Computed values

tetragonal LuCoGa₅ (P4/mmm, tetragonal)
functional: DFT (r2SCAN)
permittivity at 633 nm (ε1): 7.3
permittivity at 633 nm (ε2): 22

tetragonal NiRh₄Ga₅ (P4/mmm, tetragonal)
functional: DFT (r2SCAN)
permittivity at 633 nm (ε1): 1.6
permittivity at 633 nm (ε2): 14

tetragonal YScNiRu (P4mm, tetragonal)
functional: DFT (r2SCAN)
permittivity at 633 nm (ε1): -3.0
permittivity at 633 nm (ε2): 13

half-Heusler MgPtSb (F-43m, cubic)
functional: DFT (r2SCAN)
permittivity at 633 nm (ε1): -2.9
permittivity at 633 nm (ε2): 2.8